Calculations on a neutral Se monovacancy (site 4 of 4) in a sheet of TaMo3Se8 (36 atoms/cell) with r²SCAN yield a density of states N(E) averaged over approximately E_F ± 0.4 eV of 0.358 states/eV per atom.
With GGA-PBE, we obtain for a neutral Si monovacancy (site 3 of 3) in GeSi3C3Sn in R3m (32 atoms/cell) a density of states N(E) averaged over approximately E_F ± 0.4 eV of 0.141 states/eV per atom.
Calculations on a neutral Au monovacancy (site 2 of 3) in Au5CuSn6 in P-3m1 (36 atoms/cell) with GGA-PBE yield a density of states N(E) averaged over approximately E_F ± 0.4 eV of 0.344 states/eV per atom.
With r²SCAN, we obtain for FePt3Ni2 in P4/mmm a density of states N(E) averaged over approximately E_F ± 0.4 eV of 0.926 states/eV per atom, a spin polarization near E_F of -57.85 % and a largest on-site spin moment of 3.204 μ_B.